Simulation summary

When the (001) surface of C54 TiGe2 [Fddd] (6.5 Å film) is calculated with r²SCAN, the work function is 4.13 eV.
We ran PBE on orthorhombic CoIrRu(100) surface [Imm2] (thickness t = 6.7 Å) and found that its work function is 4.59 eV.
We ran optB88-vdW on the (001) surface of ZnSb2 [Pa-3] (13.1 Å film) and found that its work function is 4.67 eV.
We ran LDA on a sheet of HfTaS2Se2 [P2/m] (1 layer) and found that its work function is 5.23 eV.
We ran r²SCAN+rVV10 on hexagonal WN(10-10) surface [P6_3mc] (thickness t = 7.5 Å) and found that its work function is 4.42 eV. Experiment gives WN (phase not stated) a work function of 5 eV.
When tetragonal LaSbTe(100) surface [P4/nmm] (thickness t = 10.9 Å) is calculated with PBEsol, the work function is 4.34 eV.
When a film with its surfaces parallel to the (0001) planes of ScLa3 (about 8 Å thick, with lutetium in place of the outermost lanthanum) is calculated with AM05, the work function is 3.45 eV.
When trigonal ZnSiP2(11-20) surface [P3m1] (thickness t = 5.6 Å) is calculated with PBEsol, the work function is 5.51 eV.
We ran vdW-DF2 on a film with its surfaces parallel to the (0001) planes of Ni (about 10 Å thick, with copper in place of the outermost nickel) and found that its work function is 5.02 eV.
We ran PBEsol on the (11-20) surface of Al2CS [R3m] (5.1 Å film) and found that its work function is 3.66 eV.
We ran LDA on a film with its surfaces parallel to the (101) planes of Cu2BaAs2 (with a thickness of about 8 Å, orientation given in the ordered crystal's own axes) and found that its work function is 4.59 eV.
We ran PBEsol on the (110) surface of Li2ZnGe [F-43m] (8.6 Å film) and found that its work function is 3.38 eV.
When cubic Al12Ta(001) surface [Im-3] (thickness t = 11.5 Å) is calculated with PBE, the work function is 4.13 eV.
We ran PBE on C38-type AlMnGe(001) surface (thickness t = 5.8 Å) and found that its work function is 4.66 eV.
When the (11-20) surface of FeCo [P-6m2] (8.5 Å film) is calculated with PBE (remark: doubtful), the work function is 4.29 eV.
When a film with its surfaces parallel to the (100) planes of FeMnB2 (roughly 7 angstroms thick, using the ordered phase's crystallographic axes, outermost iron atoms replaced by vanadium) is calculated with PBEsol, the work function is 4.44 eV.
When tetragonal NiPtSi2(110) surface [P4mm] (thickness t = 9.2 Å) is calculated with PBEsol, the work function is 4.90 eV.
When a (11-20) film of Ti (about 7 Å thick, with Ta for the outermost Ti) is calculated with PBE, the work function is 3.86 eV.
We ran PBE+rVV10L on a (010) film of Ca2AgSi (about 8 Å thick (on the ordered crystal's own axes), with Au for the outermost Ag) and found that its work function is 2.98 eV.
When monoclinic AlIn6(100) surface [C2/m] (thickness t = 11.7 Å) is calculated with rev-vdW-DF2, the work function is 4.06 eV.
We ran PBE on a N_C center in a sheet of C (in-plane strain εxx = εyy = +1.5%, 12.5% N) (remark: doubtful) and found that its work function is 3.51 eV.
When hexagonal close-packed Lu(0001) surface (thickness t = 5.5 Å) is calculated with PBE, the work function is 3.24 eV. Experiment gives Lu (P63/mmc) a work function of 3.14 eV (thermionic).
When the (001) surface of TiAl4 [Immm] (21.1 Å film) is calculated with revPBE, the work function is 4.58 eV.
We ran PW91 on tetragonal TaZrC2(110) surface [P4/mmm] (thickness t = 6.9 Å) and found that its work function is 3.35 eV.
We ran AM05 on the (11-20) surface of WC-type NbN [P-6m2] (13.3 Å film) and found that its work function is 4.09 eV. As measured, NbN (phase not stated) has a work function of 3.92 eV.
We ran PBEsol on monoclinic Al3Ni2Co(010) surface [P2_1/m] (thickness t = 8.0 Å) and found that its work function is 4.87 eV.
When tetragonal PtBaSi3(100) surface [I4mm] (thickness t = 8.8 Å) is calculated with PBEsol, the work function is 3.72 eV.
We ran PBEsol on orthorhombic ordered TaAs0.5P0.5(010) surface [Imm2] (thickness t = 6.8 Å) and found that its work function is 4.78 eV.
When rhombohedral AlAuTe2(11-20) surface [R3m] (thickness t = 6.7 Å) is calculated with vdW-DF-cx, the work function is 4.68 eV.
When the (11-20) surface of AuCuSn2 [P-3m1] (6.3 Å film) is calculated with PBEsol+D3, the work function is 4.30 eV.
We ran PBE on the (101) surface of β-MoGe2 [I4/mmm] (6.2 Å film) and found that its work function is 4.73 eV.
We ran vdW-DF-C09 on a film with its surfaces parallel to the (0001) planes of Ag (about 14 Å thick, with copper in place of the outermost silver) and found that its work function is 4.32 eV.